DFT results

PET-MAD-S 1.6+D3(BJ) (machine-learned potential) run on Cu2CdSiSe4 (I-42m, tetragonal) finished: shear modulus (Hill average) = 23.54 GPa, Young's modulus (Hill average) = 63.18 GPa, elastic constant C11 = 87.66 GPa, elastic constant C12 = 60.66 GPa, elastic constant C13 = 56.46 GPa, elastic constant C33 = 79.08 GPa
PET-OMat-S (machine-learned potential) run on In2Ga2AsSb3 (P3m1, trigonal) finished: shear modulus (Hill average) = 19.53 GPa, Young's modulus (Hill average) = 50.48 GPa, elastic constant C11 = 66.84 GPa, elastic constant C12 = 30.60 GPa, elastic constant C13 = 21.43 GPa, elastic constant C33 = 84.44 GPa
SevenNet-0 (machine-learned potential) run on YGaCO (R-3m, rhombohedral) finished: shear modulus (Hill average) = 69.89 GPa, Young's modulus (Hill average) = 182.2 GPa, elastic constant C11 = 279.1 GPa, elastic constant C12 = 110.4 GPa, elastic constant C13 = 110.0 GPa, elastic constant C33 = 193.4 GPa
SevenNet-l3i5 (machine-learned potential) run on Nd2MnIr4As3 (P-4m2) (remark: doubtful: it relaxed to a cell whose proportions differ from the given one's by over 8%) finished: shear modulus (Hill average) = 38.44 GPa, Young's modulus (Hill average) = 105.3 GPa, elastic constant C11 = 170.9 GPa, elastic constant C12 = 106.0 GPa, elastic constant C13 = 115.4 GPa, elastic constant C33 = 204.6 GPa
SevenNet-l3i5 (machine-learned potential) run on LuBiO4 (P2/c, monoclinic) (remark: doubtful) finished: shear modulus (Hill average) = 23.03 GPa, Young's modulus (Hill average) = 65.23 GPa, Poisson's ratio (Hill average) = 0.416, longitudinal speed of sound in a polycrystal = 4.088 km/s, transverse speed of sound in a polycrystal = 1.548 km/s, elastic Debye temperature = 222.9 K
PET-OMAD-S (machine-learned potential) run on ZnPbTe2 (P4/mmm, tetragonal) finished: shear modulus (Hill average) = 20.85 GPa, Young's modulus (Hill average) = 54.45 GPa, elastic constant C11 = 74.35 GPa, elastic constant C12 = 47.97 GPa, elastic constant C13 = 19.44 GPa, elastic constant C33 = 98.09 GPa
PET-MAD-S 1.6 (machine-learned potential) run on Hf2ZrTaW4Si4 (Amm2) finished: shear modulus (Hill average) = 112.3 GPa, Young's modulus (Hill average) = 282.8 GPa, Poisson's ratio (Hill average) = 0.259, longitudinal speed of sound in a polycrystal = 5.154 km/s, transverse speed of sound in a polycrystal = 2.939 km/s, elastic Debye temperature = 388.2 K
r²SCAN run on antiperovskite Ba3SnO (Pm-3m) finished: shear modulus (Hill average) = 27.41 GPa, Young's modulus (Hill average) = 67.17 GPa, elastic constant C11 = 75.30 GPa, elastic constant C12 = 23.42 GPa, elastic constant C44 = 28.44 GPa, Poisson's ratio (Hill average) = 0.225
MACE-MPA-0 (machine-learned potential) run on Rb3OsS4 (I4/mmm, tetragonal) (remark: doubtful: it relaxed to a cell whose proportions differ from the given one's by over 8%) finished: shear modulus (Hill average) = 8.18 GPa, Young's modulus (Hill average) = 21.19 GPa, elastic constant C11 = 46.80 GPa, elastic constant C12 = 26.47 GPa, elastic constant C13 = 11.74 GPa, elastic constant C33 = 11.75 GPa
PBEsol run on PdGe4 (P3_121, trigonal) finished: shear modulus (Hill average) = 35.89 GPa, Young's modulus (Hill average) = 95.42 GPa, elastic constant C11 = 139.9 GPa, elastic constant C12 = 75.93 GPa, elastic constant C13 = 66.83 GPa, elastic constant C33 = 140.2 GPa
r²SCAN run on SbInF6 (R-3) finished: shear modulus (Hill average) = 14.55 GPa, Young's modulus (Hill average) = 33.04 GPa, elastic constant C11 = 27.36 GPa, elastic constant C12 = -3.12 GPa, elastic constant C13 = 18.83 GPa
PBEsol run on SnGeS4 (P-42c) finished: shear modulus (Hill average) = 10.82 GPa, Young's modulus (Hill average) = 28.37 GPa, elastic constant C11 = 40.30 GPa, elastic constant C12 = 7.42 GPa, elastic constant C13 = 27.03 GPa
r²SCAN run on VCuCd2 (P4/mmm) (remark: not the ground state; doubtful) finished: shear modulus (Hill average) = 33.75 GPa, Young's modulus (Hill average) = 89.78 GPa, elastic constant C11 = 113.9 GPa, elastic constant C12 = 88.88 GPa, elastic constant C13 = 70.91 GPa, elastic constant C33 = 107.4 GPa
vdW-DF2 run on Cs2TlBr3 (Immm, orthorhombic) finished: shear modulus (Hill average) = 6.52 GPa, Young's modulus (Hill average) = 17.29 GPa, Poisson's ratio (Hill average) = 0.326, longitudinal speed of sound in a polycrystal = 2.443 km/s, transverse speed of sound in a polycrystal = 1.241 km/s
SevenNet-0 (machine-learned potential) run on TaRhCoHg (I-4m2, tetragonal) (remark: doubtful: it relaxed to a cell whose proportions differ from the given one's by over 8%) finished: shear modulus (Hill average) = 18.94 GPa, Young's modulus (Hill average) = 55.13 GPa, elastic constant C11 = 256.2 GPa, elastic constant C12 = 155.4 GPa, elastic constant C13 = 206.9 GPa, elastic constant C33 = 211.2 GPa
SevenNet-l3i5 (machine-learned potential) run on Mo2Ga2C (P6_3/mmc, hexagonal) finished: shear modulus (Hill average) = 33.03 GPa, Young's modulus (Hill average) = 92.23 GPa, elastic constant C11 = 204.5 GPa, elastic constant C12 = 110.8 GPa, elastic constant C13 = 113.5 GPa, elastic constant C33 = 256.1 GPa
MACE-MPA-0+D3(BJ) (machine-learned potential) run on LuScGe2O7 (C2, monoclinic) finished: shear modulus (Hill average) = 48.76 GPa, Young's modulus (Hill average) = 131.3 GPa, Poisson's ratio (Hill average) = 0.347, longitudinal speed of sound in a polycrystal = 6.125 km/s, transverse speed of sound in a polycrystal = 2.966 km/s, elastic Debye temperature = 422.1 K
MACE-MPA-0 (machine-learned potential) run on La2Cu2Se5 (P42/m) finished: shear modulus (Hill average) = 11.92 GPa, Young's modulus (Hill average) = 33.40 GPa, elastic constant C11 = 77.37 GPa, elastic constant C12 = 42.98 GPa, elastic constant C13 = 49.16 GPa, elastic constant C33 = 66.19 GPa
MACE-MPA-0 (machine-learned potential) run on Ta2Nb2VC5 (R3m) finished: shear modulus (Hill average) = 193.8 GPa, Young's modulus (Hill average) = 486.7 GPa, elastic constant C11 = 587.6 GPa, elastic constant C12 = 194.2 GPa, elastic constant C13 = 225.9 GPa, elastic constant C33 = 526.7 GPa
MACE-MPA-0 (machine-learned potential) run on TaMoCo5Rh (P4/mmm) finished: shear modulus (Hill average) = 124.7 GPa, Young's modulus (Hill average) = 319.7 GPa, elastic constant C11 = 373.9 GPa, elastic constant C12 = 187.4 GPa, elastic constant C13 = 181.6 GPa, elastic constant C33 = 347.2 GPa
SevenNet-0 (machine-learned potential) run on TlCrF6 (R-3, rhombohedral) finished: shear modulus (Hill average) = 18.56 GPa, Young's modulus (Hill average) = 39.37 GPa, elastic constant C11 = 35.38 GPa, elastic constant C12 = -9.79 GPa, elastic constant C13 = 13.77 GPa, elastic constant C33 = 47.65 GPa
MACE-MPA-0 (machine-learned potential) run on Nb2Rh2GaBi (I-42d, tetragonal) finished: shear modulus (Hill average) = 57.72 GPa, Young's modulus (Hill average) = 153.6 GPa, elastic constant C11 = 210.5 GPa, elastic constant C12 = 120.5 GPa, elastic constant C13 = 119.0 GPa, elastic constant C33 = 224.7 GPa
PET-OMat-S (machine-learned potential) run on Cd7STe6 (I-4m2, tetragonal) finished: shear modulus (Hill average) = 14.18 GPa, Young's modulus (Hill average) = 37.64 GPa, elastic constant C11 = 59.28 GPa, elastic constant C12 = 19.27 GPa, elastic constant C13 = 30.59 GPa, elastic constant C33 = 47.70 GPa
PBEsol run on Na2LiGaF6 (Fm-3m, cubic) finished: shear modulus (Hill average) = 32.47 GPa, Young's modulus (Hill average) = 82.11 GPa, elastic constant C11 = 99.12 GPa, elastic constant C12 = 37.60 GPa, elastic constant C44 = 33.66 GPa
BEEF-vdW run on Cs2BaZn2Se4 (C2/m, monoclinic) finished: shear modulus (Hill average) = 10.53 GPa, Young's modulus (Hill average) = 26.40 GPa, Poisson's ratio (Hill average) = 0.254, longitudinal speed of sound in a polycrystal = 2.670 km/s, transverse speed of sound in a polycrystal = 1.533 km/s
PET-OMAD-S (machine-learned potential) run on Mo2GaC (R3m, rhombohedral) finished: shear modulus (Hill average) = 86.39 GPa, Young's modulus (Hill average) = 223.3 GPa, elastic constant C11 = 257.1 GPa, elastic constant C12 = 94.41 GPa, elastic constant C13 = 164.1 GPa, elastic constant C33 = 294.0 GPa
MACE-MPA-0 (machine-learned potential) run on Sr4Ru2CoNiSi4 (Aem2, orthorhombic) finished: shear modulus (Hill average) = 23.18 GPa, Young's modulus (Hill average) = 56.25 GPa, highest zone-centre vibration of the computed cell = 324.2 cm⁻¹, energy relative to the I-42m order = 3.318 meV/atom, Poisson's ratio (Hill average) = 0.214, longitudinal speed of sound in a polycrystal = 3.742 km/s
PET-MAD-S 1.6 (machine-learned potential) run on Ge6Se5Te (C2/m, monoclinic) finished: shear modulus (Hill average) = 31.26 GPa, Young's modulus (Hill average) = 74.61 GPa, Poisson's ratio (Hill average) = 0.193, longitudinal speed of sound in a polycrystal = 3.837 km/s, transverse speed of sound in a polycrystal = 2.366 km/s, elastic Debye temperature = 270.4 K
SevenNet-0 (machine-learned potential) run on ordered Hf0.2Ti0.8W (P4/mmm, tetragonal) finished: shear modulus (Hill average) = 39.37 GPa, Young's modulus (Hill average) = 111.0 GPa, elastic constant C11 = 265.4 GPa, elastic constant C12 = 171.3 GPa, elastic constant C13 = 187.4 GPa, elastic constant C33 = 227.4 GPa
PET-OMat-S (machine-learned potential) run on stumpflite (PtSb) finished: shear modulus (Hill average) = 23.76 GPa, Young's modulus (Hill average) = 66.82 GPa, elastic constant C11 = 149.9 GPa, elastic constant C12 = 96.37 GPa, elastic constant C13 = 100.4 GPa, elastic constant C33 = 173.2 GPa
PET-MAD-S 1.6 (machine-learned potential) run on palladium (Pd) (Fm-3m, cubic) finished: shear modulus (Hill average) = 39.28 GPa, Young's modulus (Hill average) = 109.6 GPa, energy relative to the P63/mmc structure = -15.40 meV/atom, Poisson's ratio (Hill average) = 0.395, longitudinal speed of sound in a polycrystal = 4.369 km/s, transverse speed of sound in a polycrystal = 1.819 km/s; vs experiment: shear modulus 43.6 GPa (fcc), Young's modulus 124 GPa (in tension), Poisson's ratio 0.39 (fcc), longitudinal speed of sound 4540 m/s (fcc, 293 K), transverse speed of sound 1900 m/s (fcc)
PET-MAD-S 1.6 (machine-learned potential) run on LaSr3Pd (I4mm) finished: shear modulus (Hill average) = 10.38 GPa, Young's modulus (Hill average) = 26.27 GPa, elastic constant C11 = 40.69 GPa, elastic constant C12 = 8.53 GPa, elastic constant C13 = 10.66 GPa, elastic constant C33 = 28.32 GPa